First-principles data

CdAlSbSe [R3m, rhombohedral] by PET-OMat-S (machine-learned potential) -> c44 18.45 GPa, νH 0.301, longitudinal wave velocity of the polycrystalline aggregate 3.934 km/s, polycrystalline shear wave velocity 2.098 km/s, θD^el 224.8 K
CsY₂TlTe₄ [P6̄m2, hexagonal] by PET-MAD-S 1.6 (machine-learned potential) -> c44 17.16 GPa, νH 0.256, longitudinal wave velocity of the polycrystalline aggregate 3.033 km/s, polycrystalline shear wave velocity 1.736 km/s, θD^el 171.9 K